Q: What does r²SCAN+rVV10 give for a (0 1 0)-oriented Ni2Ti4P3 surface in Amm2 (d_slab = 21.4 Å)?
A: The surface energy σ is 2.50 J/m^2.

Q: What does HISS give for a (0 1 0)-oriented LaO2 surface in Amm2 (d_slab = 5.6 Å) (remark: doubtful: it includes the strain energy of another functional's geometry)?
A: The surface energy σ is 1.15 J/m^2.

Q: What does DFT (LDA) give for a (11-20)-oriented CuUGe surface in P-6m2 (d_slab = 10.2 Å)?
A: The surface energy σ is 1.89 J/m^2.

Q: What does r²SCAN+SOC give for the (101) surface of NbCu2 in I4/mmm (10.5 Å film) (remark: doubtful: it includes the strain energy of another functional's geometry)?
A: The surface energy σ is 2.15 J/m^2.

Task: estimate the DFT (PBEsol) result for a (1 1 0)-oriented Al4CO4 surface in Cmc2_1 (d_slab = 9.6 Å).
Answer: surface energy σ 2.44 J/m^2

Q: What does DFT (PBEsol) give for a (0 1 0)-oriented Ga2In3As4Sb surface in Cm (d_slab = 6.4 Å)?
A: The surface energy σ is 0.58 J/m^2.

Q: What does hybrid DFT (HSE06) give for a (0 1 0)-oriented HgCd4Se2Te3 surface in R3m (d_slab = 9.0 Å)?
A: The surface energy σ is 0.20 J/m^2.

Task: estimate the hybrid DFT (HSE06) result for a (0 1 0)-oriented GeS2 surface in Fdd2 (d_slab = 20.7 Å).
Answer: surface energy σ 0.25 J/m^2